Computed values

formula, symmetry, theory, remark, formation enthalpy [eV atom⁻¹]
In4PN2Sb, P-4m2, r2SCAN+SOC, -, 0.06
HfTi3O8, C222, PBEsol, -, -3.22
rhombohedral HgS2Te2Zn3, "R3m, no. 160", vdW-DF-cx, -, -0.48
tetragonal AlFe2, "I4/mcm, no. 140", RPA@PBEsol, doubtful: it includes the strain energy of another functional's geometry, 0.07
monoclinic In2N5Sc3, "C2/m, no. 12", optB86b-vdW, doubtful: it includes the strain energy of another functional's geometry, -1.21
tetragonal Cu3In3Se8Si, "P-4, no. 81", WC, doubtful: it includes the strain energy of another functional's geometry, -0.40
monoclinic HfSe8SnTa2, "C2/m, no. 12", HSE06+D3(BJ), -, -0.87
trigonal Al3CuNiRu, "P3m1, no. 156", HSE06, doubtful: it includes the strain energy of another functional's geometry, -0.60